YCoS3 (space group Pm-3m, cubic) was studied in DFT (PBEsol), where its atomic volume equals 17 Å³ per atom.
ZrSnSi2O8 (space group Pm, monoclinic) was studied in DFT (r2SCAN), where its calculated band gap Eg equals 2.6 eV.
BaPbTeSe (space group R3m, rhombohedral) was studied in DFT (PBE), where its cell parameter a equals 4.699 Å, its c-axis length equals 22.95 Å, its mass density equals 6.256 g/cm³, its mean distance to the closest neighbouring atom equals 3.252 Å, its shortest bond length from Pb to its first coordination sphere equals 3.239 Å and its largest Pb–ligand distance in the first coordination shell equals 3.269 Å.
CoNiSi2 (space group Pmc21, orthorhombic) (pressurized to 9 GPa) was studied in MACE-MPA-0 (machine-learned potential), where its atomic volume equals 11 Å³ per atom.
Mg3ZnS2Se2 (space group P3m1) was studied in DFT (PBEsol), where its mass density equals 3.200 g/cm³, its mean distance to the closest neighbouring atom equals 2.451 Å, its cell parameter a equals 4.039 Å, its c-axis length equals 13.23 Å and its ⟨d⟩ from the Mg site to its 4 NNs equals 2.496 Å.
Within PET-MAD-S 1.6 (machine-learned potential), Ga2AsSb (space group P3m1, trigonal) is found to have a formation energy of -0.3 eV atom⁻¹.
beta-CoAl was studied in DFT (PBEsol), where its atomic volume equals 11 Å³ per atom.
PtNi2Cu4 (space group R3m, rhombohedral) was studied in PET-OMat-S (machine-learned potential), where its B0 equals 175 GPa.
Within DFT (PBE), ScSn2TaO6 (space group Pmm2, orthorhombic) (at the lattice parameters of ScPb2TaO6) is found to have a calculated Eg (direct) of 2.179 eV.
Within DFT (PBEsol), CoGe (space group Pm-3m, cubic) is found to have a N(E) within ~0.2 eV of EF of 0.677 states/eV per atom, a mean carrier speed at the Fermi energy of 3.640 10⁵ m/s, a spin polarization P close to the Fermi level of -38.88 % and a highest spin magnetic moment among all atomic sites of 0.788 Bohr magnetons.
NaCl-type LiH (+5.4% shear deformation between [110] and [001]) was studied in DFT (PBEsol), where its calculated Eg (direct) equals 2.715 eV.
HfSi3O8 (space group P2, monoclinic) (under biaxial strain of -1.5% in the (001) plane) was studied in DFT (PBE), where its calculated band gap Eg equals 4.6 eV.